1. excess fluorine atom in a-Ru₅₀Ta₅₀, mean over cells: r2SCAN meta-GGA (remark: not checked against measurements; a saddle's energy may be too low, if the glass itself settled; a learned potential made the glass) zero-point correction to the activation energy of permeation (from F2 gas) 0.02 eV, zero-point correction to the activation energy of diffusion -0.01 eV
2. excess oxygen atom in a-Ta₄N, mean over cells: r2SCAN meta-GGA (remark: not checked against measurements; a learned potential made the glass) zero-point correction to the activation energy of permeation (from triplet O2 gas) 0.01 eV
3. excess nitrogen atom in a-Ta₄N₅, mean over cells: r2SCAN meta-GGA (remark: not checked against measurements; an unconverged hop may be higher; exchange with the host's own atoms wasn't searched, and may be easier; a learned potential made the glass) zero-point correction to the activation energy of permeation (from N2 gas) 0.01 eV
4. excess fluorine atom in a-Ti₃₅Al₁₅N₅₀, mean over cells: r2SCAN meta-GGA (remark: not checked against measurements; the glass itself settled at a saddle, which makes this unsure; a learned potential made the glass) zero-point correction to the activation energy of permeation (from F2 gas) 0.02 eV